Q: What does DFT (r2SCAN) give for ZrIr5Al4 in P4/mmm, no. 123?
A: The states at Fermi level with spin-orbit coupling is 0.21 per eV per atom and the cohesive energy with spin-orbit coupling is 6.20 eV/atom.

Task: estimate the r2SCAN+rVV10 result for Cu3P2Se8 in P-3m1.
Answer: mean Bader basin volume (Cu) 12.2 Å³, mean Bader basin volume (P) 15.1 Å³ and mean Bader basin volume (Se) 30.5 Å³

Q: What does r2SCAN+U give for BaNiB2O5 in P1, no. 1?
A: The computed band gap is 3.1 eV.

Q: What does hybrid DFT (HSE06) give for LiCuNpTe3 in Pmma, no. 51?
A: The computed band gap is 0.6 eV.

Q: What does DFT (r2SCAN) give for BaCuIn4 in Pmma, no. 51?
A: The nearest neighbours (Cu–In) is 2.60 Å and the nearest neighbours (Ba–Cu) is 3.57 Å.

Task: estimate the r2SCAN+U+rVV10 shifted to the HSE06 gap result for KPbMnBr5 in C2/c, no. 15.
Answer: onset of direct absorption at 1 per μm 4.24 eV, computed onset above band gap 0.11 eV, onset of direct absorption at 10 per μm 4.47 eV, direct absorption at 589 nm 0.00 per μm and efficiency of an ideal solar cell 0.5 μm thick by direct absorption 0.0 %

Task: estimate the DFT (r2SCAN) result for La2CoRu2 in Immm, no. 71.
Answer: reflectance (450 nm) 57 %, reflectance (550 nm) 55 %, reflectance (633 nm) 57 % and reflectance (650 nm) 57 %

Q: What does DFT (r2SCAN) give for MgNi2RhB in P4/mmm, no. 123?
A: The states at the Fermi level is 0.071 per eV per atom.

Q: What does r2SCAN+rVV10 give for CuAs10 in P-1?
A: The mean Bader basin volume (Cu) is 16.0 Å³ and the mean Bader basin volume (As) is 25.1 Å³.

Q: What does r2SCAN+U+rVV10 give for Ag2CrBr6 in P-1, no. 2?
A: The nearest neighbours (Cr–Br) is 2.51 Å and the nearest neighbours (Ag–Br) is 2.69 Å.

Q: What does r2SCAN+rVV10 give for K8H3Cl4F in R-3m?
A: The energy of formation is -1.6 eV/atom.

Task: estimate the r2SCAN+rVV10 result for Ba2AgSb in Amm2, no. 38.
Answer: electrons per atom (filled shells, Ba 5p) 6.0, band centre from the Fermi level (filled shells, Ba 5p) -13.87 eV, electrons per atom (filled shells, Ag 4d) 9.9, band centre from the Fermi level (filled shells, Ag 4d) -4.48 eV, electrons per atom (filled shells, Sb 5s) 1.8 and band centre from the Fermi level (filled shells, Sb 5s) -8.51 eV

Q: What does r2SCAN+U give for FeAlO3 in Pnma, no. 62?
A: The mean Bader charge (Fe) is 1.90 e, the mean Bader charge (Al) is 2.59 e and the mean Bader charge (O) is -1.50 e.

Task: estimate the r2SCAN+rVV10 result for Na2LiGaBr4 in Imma.
Answer: hole mass (along b) 0.93 m_e, hole mass (along a) 3.2 m_e and hole mass (along c) 3.7 m_e

Task: estimate the r2SCAN+rVV10 result for C7H12O6 in P21.
Answer: hole mass (at 3° from [10−1]) 4.5 m_e, hole mass (along b) 8.0 m_e and hole mass (at 26° from [101]) 12 m_e

Task: estimate the DFT (r2SCAN) result for Sr3CaSn16 in Imm2, no. 44.
Answer: energy of formation -0.3 eV/atom

Q: What does DFT (r2SCAN) give for Na2SrGeS4 in R3c, no. 161?
A: The mean Bader basin volume (Na) is 9.5 Å³, the mean Bader basin volume (Sr) is 19.5 Å³, the mean Bader basin volume (Ge) is 12.4 Å³ and the mean Bader basin volume (S) is 33.9 Å³.

Task: estimate the DFT (r2SCAN) result for MgZn5Ga8 in I-4.
Answer: unscreened plasma energy of free electrons 3.40 eV, lowest plasmon 13.43 eV, plasmonic quality −ε1/ε2 at 633 nm 0.58, sunlight absorbed by an opaque piece 23 %, daylight through a 10 nm film 7 % and width of hyperbolic range 0.00 eV

Task: estimate the DFT (r2SCAN) result for Ir2AlB2 in I4/mmm, no. 139.
Answer: mean interband ε2 from 800 to 2500 nm 7.9

Q: What does DFT (r2SCAN) give for Zr2Ni2Cu in P4/mbm?
A: The field gradient Vzz (Zr) is -3.38 ×10²¹ V/m², the field gradient's asymmetry (Zr) is 0.53, the quadrupole coupling size (Zr) is 14.4 MHz, the highest NQR line (Zr) is 4.11 MHz, the field gradient Vzz (Ni) is 6.53 ×10²¹ V/m² and the field gradient's asymmetry (Ni) is 0.30.

Q: What does DFT (r2SCAN) give for L21 ScNi2Ga?
A: The energy of formation is -0.6 eV/atom.

Q: What does DFT (r2SCAN) give for CaPt5As2 in Immm, no. 71?
A: The quadrupole coupling size (As) is 82.1 MHz and the highest NQR line (As) is 41.2 MHz.

Task: estimate the r2SCAN+U result for Na2Ba6Mn2Ru2O17 in P63/mmc.
Answer: gap slope with pressure -11.7 meV/GPa, computed gap slope with log volume 0.94 eV, computed least direct gap slope with log volume 0.86 eV, log moment slope with log volume 0.27 and hydrostatic bulk modulus 80.0 GPa

Task: estimate the DFT (r2SCAN) result for CaO2 in Immm.
Answer: distance to the next valence band 0.82 eV